Relaxed structures from a DFT study of the reaction GeCl3* → GeCl2* + Cl* (decomposition of an adsorbed fragment; the group's Cl moves to a surface Ge atom that is two bonds from its site, and its Ge atom bonds to a surface Ge atom that is two bonds from its site) at the two atoms of one dimer (Ge-GeCl3 and Ge-Cl) on otherwise clean Ge(001)-2×1

They can include metastable forms and reference structures, such as a clean host or a free molecule. Learned potentials proposed many of the starting structures, and made any amorphous part.

A slab (Cl4Ge113H32), relaxed in r2SCAN+rVV10 with the first 64 atoms held:
149
Lattice="16.001 0 0 0 16.001 0 0 0 25" pbc="T T F"
H 2 0.829 6
H 6 0.829 6
H 10.001 0.829 6
H 14.001 0.829 6
H 2 3.171 6
H 6 3.171 6
H 10.001 3.171 6
H 14.001 3.171 6
H 2 4.829 6
H 6 4.829 6
H 10.001 4.829 6
H 14.001 4.829 6
H 2 7.171 6
H 6 7.171 6
H 10.001 7.171 6
H 14.001 7.171 6
H 2 8.83 6
H 6 8.83 6
H 10.001 8.83 6
H 14.001 8.83 6
H 2 11.172 6
H 6 11.172 6
H 10.001 11.172 6
H 14.001 11.172 6
H 2 12.83 6
H 6 12.83 6
H 10.001 12.83 6
H 14.001 12.83 6
H 2 15.172 6
H 6 15.172 6
H 10.001 15.172 6
H 14.001 15.172 6
Ge 2 2 7
Ge 6 2 7
Ge 10.001 2 7
Ge 14.001 2 7
Ge 2 6 7
Ge 6 6 7
Ge 10.001 6 7
Ge 14.001 6 7
Ge 2 10.001 7
Ge 6 10.001 7
Ge 10.001 10.001 7
Ge 14.001 10.001 7
Ge 2 14.001 7
Ge 6 14.001 7
Ge 10.001 14.001 7
Ge 14.001 14.001 7
Ge 0 2 8.414
Ge 4 2 8.414
Ge 8.001 2 8.414
Ge 12.001 2 8.414
Ge 0 6 8.414
Ge 4 6 8.414
Ge 8.001 6 8.414
Ge 12.001 6 8.414
Ge 0 10.001 8.414
Ge 4 10.001 8.414
Ge 8.001 10.001 8.414
Ge 12.001 10.001 8.414
Ge 0 14.001 8.414
Ge 4 14.001 8.414
Ge 8.001 14.001 8.414
Ge 12.001 14.001 8.414
Ge 4.014 -0.001 9.829
Ge 7.939 -0.001 9.83
Ge 15.936 0 9.824
Ge 4.054 3.999 9.821
Ge 7.984 3.998 9.821
Ge 12.062 4 9.825
Ge 15.985 4 9.824
Ge 4.009 7.999 9.823
Ge 7.955 8 9.823
Ge 12.029 7.997 9.82
Ge 15.939 8 9.825
Ge 4.054 12.004 9.819
Ge 7.985 12.005 9.819
Ge 12.068 12.005 9.82
Ge 15.987 12.003 9.822
Ge 12.007 15.999 9.834
Ge 1.966 0.002 11.146
Ge 2.027 4.003 11.148
Ge 10.024 3.997 11.142
Ge 1.967 8.003 11.149
Ge 9.991 7.994 11.141
Ge 2.027 12.006 11.144
Ge 10.032 12.01 11.128
Ge 9.961 15.99 11.172
Ge 13.97 -0.001 11.334
Ge 6.024 3.988 11.318
Ge 14.031 4.001 11.332
Ge 5.979 8 11.311
Ge 13.976 8 11.338
Ge 6.023 12.014 11.314
Ge 14.034 12.001 11.329
Ge 5.974 15.998 11.338
Ge 2 2.002 12.534
Ge 10.008 2.006 12.547
Ge 1.999 6.002 12.54
Ge 10.041 5.99 12.522
Ge 2.003 10.008 12.531
Ge 10.064 10.013 12.484
Ge 1.999 14.003 12.537
Ge 10.001 13.979 12.565
Ge 5.995 2 12.799
Ge 14.005 2 12.794
Ge 5.962 5.995 12.762
Ge 14.002 5.994 12.799
Ge 5.965 10.007 12.752
Ge 14.006 10.008 12.795
Ge 5.999 13.996 12.802
Ge 14.003 13.999 12.793
Ge 8.102 10.013 13.98
Ge 0.091 1.872 14.133
Ge 8.085 1.853 14.139
Ge 3.908 2.131 14.134
Ge 11.923 2.128 14.142
Ge 3.905 5.872 14.136
Ge 11.904 5.862 14.121
Ge 8.07 5.977 14.056
Ge 0.089 6.135 14.138
Ge 0.094 9.868 14.132
Ge 3.905 10.132 14.125
Ge 11.906 10.151 14.106
Ge 3.911 13.865 14.135
Ge 11.927 13.855 14.148
Ge 0.089 14.127 14.133
Ge 8.081 14.121 14.163
Ge 0.99 4.004 14.918
Ge 3.025 8.004 14.931
Ge 0.994 11.997 14.918
Ge 3.012 15.998 14.917
Ge 11.022 15.991 14.913
Ge 9.051 3.933 14.969
Ge 9.036 12.028 15.002
Ge 8.849 8.011 15.173
Ge 11.362 8.012 15.207
Ge 0.623 -0.002 15.745
Ge 8.634 15.996 15.75
Ge 3.383 4.001 15.755
Ge 11.441 4.007 15.777
Ge 0.622 8.004 15.766
Ge 3.389 11.993 15.755
Ge 11.448 11.981 15.791
Cl 5.677 8.458 17.165
Cl 11.915 8.032 17.326
Ge 7.853 8.425 17.344
Cl 8.36 10.442 17.99
Cl 8.275 7.121 18.991

A slab (Cl4Ge113H32), relaxed in r2SCAN+rVV10 with the first 64 atoms held:
149
Lattice="16.001 0 0 0 16.001 0 0 0 25" pbc="T T F"
H 2 0.829 6
H 6 0.829 6
H 10.001 0.829 6
H 14.001 0.829 6
H 2 3.171 6
H 6 3.171 6
H 10.001 3.171 6
H 14.001 3.171 6
H 2 4.829 6
H 6 4.829 6
H 10.001 4.829 6
H 14.001 4.829 6
H 2 7.171 6
H 6 7.171 6
H 10.001 7.171 6
H 14.001 7.171 6
H 2 8.83 6
H 6 8.83 6
H 10.001 8.83 6
H 14.001 8.83 6
H 2 11.172 6
H 6 11.172 6
H 10.001 11.172 6
H 14.001 11.172 6
H 2 12.83 6
H 6 12.83 6
H 10.001 12.83 6
H 14.001 12.83 6
H 2 15.172 6
H 6 15.172 6
H 10.001 15.172 6
H 14.001 15.172 6
Ge 2 2 7
Ge 6 2 7
Ge 10.001 2 7
Ge 14.001 2 7
Ge 2 6 7
Ge 6 6 7
Ge 10.001 6 7
Ge 14.001 6 7
Ge 2 10.001 7
Ge 6 10.001 7
Ge 10.001 10.001 7
Ge 14.001 10.001 7
Ge 2 14.001 7
Ge 6 14.001 7
Ge 10.001 14.001 7
Ge 14.001 14.001 7
Ge 0 2 8.414
Ge 4 2 8.414
Ge 8.001 2 8.414
Ge 12.001 2 8.414
Ge 0 6 8.414
Ge 4 6 8.414
Ge 8.001 6 8.414
Ge 12.001 6 8.414
Ge 0 10.001 8.414
Ge 4 10.001 8.414
Ge 8.001 10.001 8.414
Ge 12.001 10.001 8.414
Ge 0 14.001 8.414
Ge 4 14.001 8.414
Ge 8.001 14.001 8.414
Ge 12.001 14.001 8.414
Ge 4.063 0 9.822
Ge 7.992 0 9.829
Ge 12.065 0 9.825
Ge 15.988 0 9.827
Ge 4.019 4.001 9.826
Ge 7.938 3.999 9.825
Ge 12.015 3.997 9.818
Ge 15.948 3.998 9.817
Ge 4.064 8 9.829
Ge 7.976 8 9.824
Ge 12.046 8 9.825
Ge 15.992 8.001 9.827
Ge 4.019 12 9.826
Ge 7.939 12.002 9.824
Ge 12.015 12.004 9.818
Ge 15.948 12.004 9.818
Ge 2.033 0.001 11.145
Ge 1.973 4.003 11.145
Ge 9.975 3.996 11.139
Ge 10.013 8 11.149
Ge 1.973 12 11.145
Ge 9.975 11.999 11.137
Ge 2.034 8.002 11.153
Ge 10.039 15.999 11.154
Ge 6.027 0 11.327
Ge 14.028 0.001 11.333
Ge 5.973 4.008 11.338
Ge 13.978 3.984 11.308
Ge 6.027 8.001 11.344
Ge 14.019 8.002 11.314
Ge 5.973 11.995 11.338
Ge 13.977 12.019 11.308
Ge 2 2.002 12.532
Ge 10 2.004 12.542
Ge 2.001 5.998 12.542
Ge 9.961 5.989 12.517
Ge 2 10.004 12.543
Ge 9.959 10.01 12.518
Ge 2.001 14.001 12.533
Ge 10 13.991 12.537
Ge 14.028 5.985 12.749
Ge 14.027 10.017 12.748
Ge 5.993 1.999 12.786
Ge 14.004 2.002 12.793
Ge 6.005 6.001 12.815
Ge 6.005 10.001 12.813
Ge 5.995 14.003 12.787
Ge 14.004 14.001 12.794
Ge 11.924 5.977 14.039
Ge 11.922 10.029 14.038
Ge 3.909 1.875 14.13
Ge 11.917 1.86 14.138
Ge 0.09 2.129 14.128
Ge 8.076 2.128 14.126
Ge 0.079 5.858 14.127
Ge 8.111 5.868 14.133
Ge 3.91 6.137 14.146
Ge 3.911 9.869 14.144
Ge 0.077 10.139 14.127
Ge 8.108 10.133 14.136
Ge 0.09 13.868 14.131
Ge 8.081 13.874 14.121
Ge 3.911 14.13 14.131
Ge 11.917 14.147 14.137
Ge 8.984 0.002 14.905
Ge 3.01 4.006 14.924
Ge 0.953 7.999 14.892
Ge 3.012 12 14.924
Ge 0.99 15.998 14.915
Ge 10.947 3.939 14.962
Ge 10.947 12.069 14.961
Ge 8.714 8 15.228
Ge 11.221 8.003 15.229
Ge 3.378 0.002 15.744
Ge 11.369 0.003 15.748
Ge 0.613 3.995 15.752
Ge 8.559 3.991 15.773
Ge 3.326 8.004 15.752
Ge 0.615 12.001 15.753
Ge 8.559 12.014 15.773
Cl 12.065 8.009 17.244
Ge 8.207 7.985 17.606
Cl 6.061 7.944 17.895
Cl 8.97 6.271 18.667
Cl 8.91 9.724 18.669

A slab (Cl4Ge113H32), relaxed in r2SCAN+rVV10 with the first 64 atoms held:
149
Lattice="16.001 0 0 0 16.001 0 0 0 25" pbc="T T F"
H 2 0.829 6
H 6 0.829 6
H 10.001 0.829 6
H 14.001 0.829 6
H 2 3.171 6
H 6 3.171 6
H 10.001 3.171 6
H 14.001 3.171 6
H 2 4.829 6
H 6 4.829 6
H 10.001 4.829 6
H 14.001 4.829 6
H 2 7.171 6
H 6 7.171 6
H 10.001 7.171 6
H 14.001 7.171 6
H 2 8.83 6
H 6 8.83 6
H 10.001 8.83 6
H 14.001 8.83 6
H 2 11.172 6
H 6 11.172 6
H 10.001 11.172 6
H 14.001 11.172 6
H 2 12.83 6
H 6 12.83 6
H 10.001 12.83 6
H 14.001 12.83 6
H 2 15.172 6
H 6 15.172 6
H 10.001 15.172 6
H 14.001 15.172 6
Ge 2 2 7
Ge 6 2 7
Ge 10.001 2 7
Ge 14.001 2 7
Ge 2 6 7
Ge 6 6 7
Ge 10.001 6 7
Ge 14.001 6 7
Ge 2 10.001 7
Ge 6 10.001 7
Ge 10.001 10.001 7
Ge 14.001 10.001 7
Ge 2 14.001 7
Ge 6 14.001 7
Ge 10.001 14.001 7
Ge 14.001 14.001 7
Ge 0 2 8.414
Ge 4 2 8.414
Ge 8.001 2 8.414
Ge 12.001 2 8.414
Ge 0 6 8.414
Ge 4 6 8.414
Ge 8.001 6 8.414
Ge 12.001 6 8.414
Ge 0 10.001 8.414
Ge 4 10.001 8.414
Ge 8.001 10.001 8.414
Ge 12.001 10.001 8.414
Ge 0 14.001 8.414
Ge 4 14.001 8.414
Ge 8.001 14.001 8.414
Ge 12.001 14.001 8.414
Ge 4.014 -0.001 9.829
Ge 7.939 -0.001 9.83
Ge 15.936 0 9.825
Ge 4.054 3.999 9.821
Ge 7.984 3.998 9.82
Ge 12.062 4 9.826
Ge 15.985 4 9.824
Ge 4.008 7.999 9.823
Ge 7.955 8 9.823
Ge 12.029 7.997 9.82
Ge 15.94 8 9.825
Ge 4.054 12.004 9.818
Ge 7.986 12.005 9.819
Ge 12.069 12.005 9.82
Ge 15.987 12.003 9.822
Ge 12.007 15.999 9.835
Ge 1.966 0.002 11.147
Ge 2.027 4.004 11.147
Ge 10.023 3.999 11.141
Ge 9.992 7.994 11.14
Ge 2.028 12.007 11.144
Ge 10.033 12.013 11.127
Ge 1.967 8.003 11.15
Ge 9.961 15.993 11.171
Ge 13.97 -0.001 11.334
Ge 6.024 3.987 11.319
Ge 14.031 4.001 11.332
Ge 5.979 7.999 11.311
Ge 13.977 8 11.338
Ge 6.023 12.014 11.314
Ge 14.035 12.001 11.329
Ge 5.974 15.997 11.338
Ge 1.999 2.004 12.534
Ge 10.008 2.008 12.546
Ge 1.998 6.002 12.54
Ge 10.041 5.991 12.522
Ge 2.003 10.01 12.531
Ge 10.065 10.015 12.482
Ge 2 14.004 12.539
Ge 10.002 13.982 12.564
Ge 5.995 1.999 12.799
Ge 14.005 2 12.794
Ge 5.962 5.994 12.763
Ge 14.002 5.993 12.799
Ge 5.963 10.007 12.751
Ge 14.007 10.008 12.795
Ge 6 13.995 12.803
Ge 14.003 13.999 12.794
Ge 8.101 10.012 13.977
Ge 0.09 1.872 14.133
Ge 8.086 1.852 14.138
Ge 3.907 2.128 14.133
Ge 11.922 2.127 14.141
Ge 3.905 5.868 14.136
Ge 11.904 5.862 14.121
Ge 8.07 5.977 14.057
Ge 0.088 6.133 14.139
Ge 0.094 9.867 14.132
Ge 3.905 10.129 14.125
Ge 11.906 10.15 14.105
Ge 3.912 13.862 14.137
Ge 11.927 13.854 14.149
Ge 0.088 14.125 14.134
Ge 8.082 14.12 14.161
Ge 0.988 4.002 14.923
Ge 3.024 8 14.93
Ge 0.994 11.995 14.921
Ge 3.012 15.994 14.916
Ge 11.021 15.989 14.913
Ge 9.053 3.932 14.968
Ge 9.037 12.024 15.002
Ge 8.85 8.011 15.173
Ge 11.363 8.011 15.206
Ge 0.623 15.998 15.746
Ge 8.635 15.995 15.748
Ge 3.383 3.998 15.755
Ge 11.443 4.006 15.777
Ge 0.623 8.002 15.765
Ge 3.39 11.989 15.757
Ge 11.449 11.979 15.792
Cl 5.672 8.419 17.166
Cl 11.916 8.037 17.325
Ge 7.849 8.434 17.34
Cl 8.319 10.469 17.966
Cl 8.297 7.159 19.002

A slab (Cl4Ge113H32), relaxed in r2SCAN+rVV10 with the first 64 atoms held:
149
Lattice="16.001 0 0 0 16.001 0 0 0 25" pbc="T T F"
H 2 0.829 6
H 6 0.829 6
H 10.001 0.829 6
H 14.001 0.829 6
H 2 3.171 6
H 6 3.171 6
H 10.001 3.171 6
H 14.001 3.171 6
H 2 4.829 6
H 6 4.829 6
H 10.001 4.829 6
H 14.001 4.829 6
H 2 7.171 6
H 6 7.171 6
H 10.001 7.171 6
H 14.001 7.171 6
H 2 8.83 6
H 6 8.83 6
H 10.001 8.83 6
H 14.001 8.83 6
H 2 11.172 6
H 6 11.172 6
H 10.001 11.172 6
H 14.001 11.172 6
H 2 12.83 6
H 6 12.83 6
H 10.001 12.83 6
H 14.001 12.83 6
H 2 15.172 6
H 6 15.172 6
H 10.001 15.172 6
H 14.001 15.172 6
Ge 2 2 7
Ge 6 2 7
Ge 10.001 2 7
Ge 14.001 2 7
Ge 2 6 7
Ge 6 6 7
Ge 10.001 6 7
Ge 14.001 6 7
Ge 2 10.001 7
Ge 6 10.001 7
Ge 10.001 10.001 7
Ge 14.001 10.001 7
Ge 2 14.001 7
Ge 6 14.001 7
Ge 10.001 14.001 7
Ge 14.001 14.001 7
Ge 0 2 8.414
Ge 4 2 8.414
Ge 8.001 2 8.414
Ge 12.001 2 8.414
Ge 0 6 8.414
Ge 4 6 8.414
Ge 8.001 6 8.414
Ge 12.001 6 8.414
Ge 0 10.001 8.414
Ge 4 10.001 8.414
Ge 8.001 10.001 8.414
Ge 12.001 10.001 8.414
Ge 0 14.001 8.414
Ge 4 14.001 8.414
Ge 8.001 14.001 8.414
Ge 12.001 14.001 8.414
Ge 4.049 4.004 9.822
Ge 7.974 4 9.826
Ge 12.04 4.003 9.842
Ge 15.982 4.002 9.824
Ge 4.015 7.993 9.824
Ge 7.964 7.999 9.831
Ge 12.048 7.987 9.806
Ge 15.95 7.997 9.823
Ge 4.038 12.005 9.808
Ge 7.969 12.018 9.828
Ge 12.065 12.027 9.83
Ge 15.991 12.001 9.815
Ge 4.018 15.995 9.833
Ge 7.946 15.998 9.832
Ge 12.015 15.991 9.831
Ge 15.939 15.999 9.823
Ge 1.968 0.003 11.147
Ge 2.024 4.007 11.15
Ge 10.026 7.97 11.118
Ge 2.023 11.997 11.147
Ge 10.02 12.031 11.144
Ge 9.993 4.057 11.172
Ge 1.974 8.001 11.152
Ge 9.974 15.996 11.169
Ge 6.014 4.014 11.325
Ge 14.025 4.012 11.327
Ge 5.979 7.98 11.316
Ge 13.988 7.984 11.325
Ge 5.994 11.988 11.3
Ge 14.043 11.983 11.317
Ge 5.986 15.984 11.346
Ge 13.972 15.997 11.332
Ge 10.123 9.999 12.412
Ge 1.998 2.004 12.535
Ge 10.013 2.01 12.515
Ge 1.995 6.003 12.55
Ge 2.02 10.002 12.541
Ge 1.982 14.002 12.529
Ge 9.99 6.035 12.592
Ge 5.974 9.99 12.738
Ge 9.943 14.053 12.669
Ge 5.954 2.005 12.77
Ge 14.011 2.006 12.777
Ge 5.997 6.002 12.818
Ge 13.975 5.995 12.808
Ge 14.016 9.985 12.774
Ge 5.949 13.959 12.802
Ge 14.016 13.978 12.774
Ge 8.173 9.942 13.802
Ge 0.086 1.88 14.124
Ge 8.064 2.048 14.05
Ge 3.897 2.137 14.145
Ge 11.922 2.175 14.101
Ge 3.907 5.87 14.144
Ge 11.882 5.854 14.139
Ge 0.07 6.137 14.136
Ge 0.091 9.861 14.119
Ge 3.926 10.129 14.142
Ge 11.925 10.095 14.067
Ge 11.958 13.734 14.144
Ge 3.872 13.853 14.14
Ge 0.079 14.122 14.128
Ge 8.085 5.995 14.178
Ge 7.956 13.737 14.283
Ge 0.981 4.012 14.919
Ge 3.019 8.003 14.931
Ge 0.976 11.988 14.906
Ge 8.84 15.908 14.906
Ge 11.318 15.947 14.904
Ge 3.002 15.999 14.912
Ge 11.308 8.004 15.191
Ge 8.795 8.113 15.315
Ge 8.931 3.982 15.372
Ge 8.93 11.68 15.363
Ge 0.609 0.001 15.736
Ge 3.374 4.006 15.768
Ge 11.475 3.992 15.812
Ge 0.617 8.004 15.757
Ge 11.475 11.879 15.769
Ge 3.361 11.986 15.765
Ge 8.146 9.89 17.018
Cl 5.945 9.811 17.078
Cl 7.877 3.874 17.297
Cl 12.044 8.102 17.255
Cl 8.753 9.876 19.098

A slab (Cl4Ge113H32), relaxed in r2SCAN+rVV10 with the first 64 atoms held:
149
Lattice="16.001 0 0 0 16.001 0 0 0 25" pbc="T T F"
H 2 0.829 6
H 6 0.829 6
H 10.001 0.829 6
H 14.001 0.829 6
H 2 3.171 6
H 6 3.171 6
H 10.001 3.171 6
H 14.001 3.171 6
H 2 4.829 6
H 6 4.829 6
H 10.001 4.829 6
H 14.001 4.829 6
H 2 7.171 6
H 6 7.171 6
H 10.001 7.171 6
H 14.001 7.171 6
H 2 8.83 6
H 6 8.83 6
H 10.001 8.83 6
H 14.001 8.83 6
H 2 11.172 6
H 6 11.172 6
H 10.001 11.172 6
H 14.001 11.172 6
H 2 12.83 6
H 6 12.83 6
H 10.001 12.83 6
H 14.001 12.83 6
H 2 15.172 6
H 6 15.172 6
H 10.001 15.172 6
H 14.001 15.172 6
Ge 2 2 7
Ge 6 2 7
Ge 10.001 2 7
Ge 14.001 2 7
Ge 2 6 7
Ge 6 6 7
Ge 10.001 6 7
Ge 14.001 6 7
Ge 2 10.001 7
Ge 6 10.001 7
Ge 10.001 10.001 7
Ge 14.001 10.001 7
Ge 2 14.001 7
Ge 6 14.001 7
Ge 10.001 14.001 7
Ge 14.001 14.001 7
Ge 0 2 8.414
Ge 4 2 8.414
Ge 8.001 2 8.414
Ge 12.001 2 8.414
Ge 0 6 8.414
Ge 4 6 8.414
Ge 8.001 6 8.414
Ge 12.001 6 8.414
Ge 0 10.001 8.414
Ge 4 10.001 8.414
Ge 8.001 10.001 8.414
Ge 12.001 10.001 8.414
Ge 0 14.001 8.414
Ge 4 14.001 8.414
Ge 8.001 14.001 8.414
Ge 12.001 14.001 8.414
Ge 7.947 0.005 9.829
Ge 12.025 -0.001 9.822
Ge 15.949 0 9.819
Ge 4.045 3.996 9.811
Ge 7.975 4 9.815
Ge 12.038 4.008 9.835
Ge 15.993 3.997 9.817
Ge 4.013 8.003 9.823
Ge 7.943 7.996 9.834
Ge 12.022 7.999 9.835
Ge 15.947 8.002 9.822
Ge 4.056 12.003 9.816
Ge 7.996 12.003 9.827
Ge 12.048 11.995 9.841
Ge 15.995 12.005 9.821
Ge 4.014 15.996 9.817
Ge 1.971 8.003 11.149
Ge 2.034 11.997 11.148
Ge 1.974 15.998 11.144
Ge 2.026 4.004 11.151
Ge 9.997 4.048 11.167
Ge 9.983 8.012 11.17
Ge 10.017 11.961 11.191
Ge 9.992 15.995 11.152
Ge 6.009 3.977 11.294
Ge 14.029 4 11.306
Ge 5.967 8.007 11.324
Ge 13.986 8.021 11.332
Ge 6.026 12.01 11.3
Ge 14.041 12.009 11.318
Ge 5.966 15.983 11.318
Ge 13.984 15.991 11.319
Ge 1.999 1.998 12.53
Ge 9.94 2.028 12.512
Ge 2.004 6.004 12.544
Ge 2.01 10 12.546
Ge 2.003 14 12.534
Ge 9.933 6.029 12.605
Ge 10.006 9.965 12.618
Ge 9.991 13.994 12.553
Ge 5.981 5.97 12.726
Ge 5.971 1.977 12.759
Ge 14.044 2.001 12.763
Ge 14.073 5.987 12.758
Ge 6.018 10.033 12.757
Ge 14.034 10.032 12.792
Ge 5.998 13.989 12.785
Ge 14.014 14.004 12.791
Ge 11.971 6.057 14.039
Ge 8.058 1.828 14.068
Ge 0.103 1.868 14.139
Ge 11.939 1.989 14.083
Ge 3.909 2.126 14.123
Ge 3.938 5.861 14.102
Ge 7.984 6.135 14.136
Ge 0.105 9.861 14.149
Ge 3.95 10.138 14.105
Ge 11.943 10.173 14.104
Ge 11.928 13.844 14.134
Ge 3.917 13.864 14.128
Ge 0.098 14.123 14.134
Ge 8.077 14.094 14.145
Ge 0.111 6.145 14.16
Ge 8.037 9.861 14.172
Ge 1.004 4.004 14.915
Ge 3.079 8.002 14.88
Ge 1.004 11.992 14.919
Ge 10.914 15.921 14.906
Ge 3.018 15.994 14.914
Ge 11.032 4.041 15.037
Ge 9.001 11.973 14.959
Ge 8.476 3.965 15.189
Ge 11.796 8.099 15.378
Ge 8.541 0.003 15.745
Ge 3.402 4.005 15.739
Ge 3.399 11.989 15.739
Ge 0.697 8.008 15.774
Ge 7.501 7.974 15.758
Ge 11.407 11.995 15.771
Ge 0.627 15.992 15.752
Ge 9.769 7.931 16.736
Cl 13.531 8.015 16.724
Cl 7.745 3.775 17.232
Cl 10.236 6.128 17.904
Cl 9.953 9.585 18.161

A slab (Cl4Ge113H32), relaxed in r2SCAN+rVV10 with the first 64 atoms held:
149
Lattice="16.001 0 0 0 16.001 0 0 0 25" pbc="T T F"
H 2 0.829 6
H 6 0.829 6
H 10.001 0.829 6
H 14.001 0.829 6
H 2 3.171 6
H 6 3.171 6
H 10.001 3.171 6
H 14.001 3.171 6
H 2 4.829 6
H 6 4.829 6
H 10.001 4.829 6
H 14.001 4.829 6
H 2 7.171 6
H 6 7.171 6
H 10.001 7.171 6
H 14.001 7.171 6
H 2 8.83 6
H 6 8.83 6
H 10.001 8.83 6
H 14.001 8.83 6
H 2 11.172 6
H 6 11.172 6
H 10.001 11.172 6
H 14.001 11.172 6
H 2 12.83 6
H 6 12.83 6
H 10.001 12.83 6
H 14.001 12.83 6
H 2 15.172 6
H 6 15.172 6
H 10.001 15.172 6
H 14.001 15.172 6
Ge 2 2 7
Ge 6 2 7
Ge 10.001 2 7
Ge 14.001 2 7
Ge 2 6 7
Ge 6 6 7
Ge 10.001 6 7
Ge 14.001 6 7
Ge 2 10.001 7
Ge 6 10.001 7
Ge 10.001 10.001 7
Ge 14.001 10.001 7
Ge 2 14.001 7
Ge 6 14.001 7
Ge 10.001 14.001 7
Ge 14.001 14.001 7
Ge 0 2 8.414
Ge 4 2 8.414
Ge 8.001 2 8.414
Ge 12.001 2 8.414
Ge 0 6 8.414
Ge 4 6 8.414
Ge 8.001 6 8.414
Ge 12.001 6 8.414
Ge 0 10.001 8.414
Ge 4 10.001 8.414
Ge 8.001 10.001 8.414
Ge 12.001 10.001 8.414
Ge 0 14.001 8.414
Ge 4 14.001 8.414
Ge 8.001 14.001 8.414
Ge 12.001 14.001 8.414
Ge 4.02 0 9.836
Ge 7.94 0 9.823
Ge 12.008 0 9.827
Ge 15.939 0 9.824
Ge 4.052 3.999 9.82
Ge 7.996 3.999 9.821
Ge 12.028 4.001 9.827
Ge 15.98 3.998 9.818
Ge 4.046 8 9.817
Ge 7.952 8.001 9.83
Ge 12.011 8 9.827
Ge 15.95 8.001 9.825
Ge 4.052 12.002 9.82
Ge 7.997 12.002 9.821
Ge 12.029 12 9.827
Ge 15.981 12.003 9.819
Ge 2.016 4 11.148
Ge 2 8 11.123
Ge 1.965 0 11.155
Ge 9.964 -0.001 11.153
Ge 10.013 4.041 11.191
Ge 9.978 8 11.168
Ge 2.016 12.001 11.15
Ge 10.013 11.96 11.191
Ge 5.982 0.001 11.341
Ge 13.975 0 11.325
Ge 6.028 3.981 11.295
Ge 14.016 3.975 11.295
Ge 5.99 8.001 11.342
Ge 13.981 8 11.321
Ge 6.028 12.021 11.295
Ge 14.017 12.025 11.295
Ge 9.999 2.007 12.535
Ge 2.076 6.019 12.529
Ge 2.077 9.98 12.53
Ge 10 13.993 12.539
Ge 2.011 2.004 12.55
Ge 10.017 6.042 12.606
Ge 10.016 9.958 12.604
Ge 2.012 13.997 12.555
Ge 13.937 5.966 12.736
Ge 13.936 10.034 12.737
Ge 6.032 2.006 12.792
Ge 13.984 1.997 12.785
Ge 6.038 5.952 12.752
Ge 6.038 10.051 12.751
Ge 6.033 13.996 12.791
Ge 13.984 14.004 12.784
Ge 0.032 5.944 14.042
Ge 0.031 10.061 14.04
Ge 0.072 1.85 14.13
Ge 3.943 2.127 14.129
Ge 11.909 2.137 14.129
Ge 3.968 5.841 14.103
Ge 8.061 9.894 14.148
Ge 11.912 10.13 14.149
Ge 3.969 10.162 14.104
Ge 3.946 13.876 14.131
Ge 11.911 13.864 14.131
Ge 0.069 14.154 14.133
Ge 8.11 1.884 14.152
Ge 11.914 5.872 14.15
Ge 8.061 6.107 14.15
Ge 8.108 14.116 14.154
Ge 3.034 0.001 14.914
Ge 11.022 0 14.896
Ge 1.089 3.919 14.926
Ge 0.964 8.003 14.889
Ge 1.088 12.085 14.927
Ge 9.025 4.006 14.96
Ge 9.024 11.994 14.961
Ge 3.485 8.001 15.195
Ge 11.869 8.001 15.375
Ge 0.64 0.001 15.745
Ge 7.571 8.001 15.714
Ge 8.639 0 15.752
Ge 3.461 4.005 15.761
Ge 11.429 3.994 15.781
Ge 3.46 11.997 15.76
Ge 11.429 12.007 15.781
Cl 13.703 8.005 16.629
Ge 9.814 8 16.745
Cl 3.714 8 17.365
Cl 9.95 6.264 18.083
Cl 9.95 9.737 18.083
